Calculated properties

r2SCAN gives Cu5Au4Al (P-1, no. 2) a mean Bader charge (Cu) of 0.20 e, a mean Bader charge (Au) of -0.72 e and a mean Bader charge (Al) of 1.86 e.

r2SCAN gives Na4Mn3PaSe8 (R-3m) a mean Bader charge (Na) of 0.85 e, a mean Bader charge (Mn) of 1.21 e, a mean Bader charge (Pa) of 2.19 e and a mean Bader charge (Se) of -1.16 e.

r2SCAN gives Mg6PdAu2 (P-3m1, no. 164) a mean Bader charge (Mg) of 1.46 e, a mean Bader charge (Pd) of -1.86 e and a mean Bader charge (Au) of -3.46 e.

r2SCAN gives NiPdGa (Cm, no. 8) a mean Bader charge (Ni) of -0.06 e, a mean Bader charge (Pd) of -0.48 e and a mean Bader charge (Ga) of 0.54 e.

r2SCAN gives FeNi2Al4 (R-3m, no. 166) a mean Bader charge (Fe) of -1.33 e, a mean Bader charge (Ni) of -2.78 e and a mean Bader charge (Al) of 1.72 e.

r²SCAN+U gives KCaPu2Br8 (P2/m, no. 10) a mean Bader charge (K) of 0.85 e, a mean Bader charge (Ca) of 1.59 e, a mean Bader charge (Pu) of 1.78 e and a mean Bader charge (Br) of -0.75 e.

r2SCAN gives Y5Ru4Zn (P4/mmm) a mean Bader charge (Y) of 1.50 e, a mean Bader charge (Ru) of -1.61 e and a mean Bader charge (Zn) of -1.06 e.

r2SCAN predicts that Sc4CP (C2/c) has a mean Bader charge (Sc) of 1.16 e, a mean Bader charge (C) of -2.52 e and a mean Bader charge (P) of -2.12 e.

r²SCAN+rVV10 predicts that ZrVSe4 (C2/m, no. 12) has a mean Bader charge (Zr) of 1.97 e, a mean Bader charge (V) of 1.43 e and a mean Bader charge (Se) of -0.85 e.

r2SCAN gives Na2LaNpS4 (P2/m, no. 10) a mean Bader charge (Na) of 0.87 e, a mean Bader charge (La) of 1.90 e, a mean Bader charge (Np) of 1.89 e and a mean Bader charge (S) of -1.38 e.

r²SCAN+rVV10 predicts that KTe6 (C2/c, no. 15) has a mean Bader charge (K) of 0.81 e and a mean Bader charge (Te) of -0.13 e.

r²SCAN+U predicts that Fe3O2F2 (Pmma, no. 51) has a mean Bader charge (Fe) of 1.47 e, a mean Bader charge (O) of -1.36 e and a mean Bader charge (F) of -0.84 e.

r²SCAN+rVV10 gives W3MoTe2Se6 (P-6m2, no. 187) a mean Bader charge (W) of 1.19 e, a mean Bader charge (Mo) of 0.61 e, a mean Bader charge (Te) of -0.29 e and a mean Bader charge (Se) of -0.60 e.

r2SCAN predicts that ErPdSi (Pmmn, no. 59) has a mean Bader charge (Er) of 1.65 e, a mean Bader charge (Pd) of -1.15 e and a mean Bader charge (Si) of -0.50 e.

r2SCAN gives Ni2PtSb6 (P-31m, no. 162) a mean Bader charge (Ni) of -0.35 e, a mean Bader charge (Pt) of -0.86 e and a mean Bader charge (Sb) of 0.26 e.

r2SCAN gives Y3Se2S (P-3m1, no. 164) a mean Bader charge (Y) of 1.70 e, a mean Bader charge (Se) of -1.65 e and a mean Bader charge (S) of -1.79 e.

r2SCAN gives MgGaRhO4 (P4_122, no. 91) a mean Bader charge (Mg) of 1.75 e, a mean Bader charge (Ga) of 1.98 e, a mean Bader charge (Rh) of 1.33 e and a mean Bader charge (O) of -1.27 e.

r²SCAN+U+rVV10 gives Cs3Fe2Cl9 (P63/mmc) a mean Bader charge (Cs) of 0.88 e, a mean Bader charge (Fe) of 1.67 e and a mean Bader charge (Cl) of -0.66 e.

r²SCAN+rVV10 gives Rb2MgPaSe4 (P2/m, no. 10) a mean Bader charge (Rb) of 0.78 e, a mean Bader charge (Mg) of 1.69 e, a mean Bader charge (Pa) of 2.12 e and a mean Bader charge (Se) of -1.34 e.

r²SCAN+U gives K2TlNi3F12 (R-3m) a mean Bader charge (K) of 0.94 e, a mean Bader charge (Tl) of 1.93 e, a mean Bader charge (Ni) of 1.60 e and a mean Bader charge (F) of -0.72 e.

r2SCAN gives Ag3Zn2In2 (P-1, no. 2) a mean Bader charge (Ag) of -0.24 e, a mean Bader charge (Zn) of 0.09 e and a mean Bader charge (In) of 0.27 e.

r2SCAN gives CaLa5In4 (P4/mmm) a mean Bader charge (La) of 0.90 e and a mean Bader charge (In) of -1.28 e.

r²SCAN+rVV10 predicts that AgMgI3 (P-31m, no. 162) has a mean Bader charge (Ag) of 0.31 e, a mean Bader charge (Mg) of 1.67 e and a mean Bader charge (I) of -0.66 e.

r2SCAN predicts that CrNi (P4/mmm, no. 123) has a mean Bader charge (Cr) of 0.58 e and a mean Bader charge (Ni) of -0.58 e.

r²SCAN+rVV10 gives C16H11NO (P-1, no. 2) a mean Bader charge (C) of 0.07 e, a mean Bader charge (H) of 0.12 e, a mean Bader charge (O) of -1.16 e and a mean Bader charge (N) of -1.29 e.

r2SCAN predicts that NaPbGaF6 (P312, no. 149) has a mean Bader charge (Na) of 0.90 e, a mean Bader charge (Pb) of 1.67 e, a mean Bader charge (Ga) of 2.19 e and a mean Bader charge (F) of -0.79 e.

r2SCAN predicts that WO3 (P21/c) has a mean Bader charge (W) of 3.19 e and a mean Bader charge (O) of -1.06 e.

r²SCAN+rVV10 gives KTlPbS2 (C2/m, no. 12) a mean Bader charge (K) of 0.79 e, a mean Bader charge (Tl) of 0.45 e, a mean Bader charge (Pb) of 0.89 e and a mean Bader charge (S) of -1.06 e.

r2SCAN predicts that TiCoRuSi (F-43m, no. 216) has a mean Bader charge (Ti) of 1.42 e, a mean Bader charge (Co) of -0.29 e, a mean Bader charge (Ru) of -1.18 e and a mean Bader charge (Si) of 0.06 e.

r2SCAN predicts that La3Ir2CuIn3 (P-62m) has a mean Bader charge (La) of 1.43 e, a mean Bader charge (Ir) of -1.63 e, a mean Bader charge (Cu) of -0.70 e and a mean Bader charge (In) of -0.11 e.

r²SCAN+rVV10 predicts that Zn5Te4Se (P3m1, no. 156) has a mean Bader charge (Zn) of 0.64 e, a mean Bader charge (Te) of -0.60 e and a mean Bader charge (Se) of -0.84 e.

r2SCAN gives ScZrRhZn (P4mm) a mean Bader charge (Sc) of 1.52 e, a mean Bader charge (Zr) of 1.38 e, a mean Bader charge (Rh) of -1.75 e and a mean Bader charge (Zn) of -1.15 e.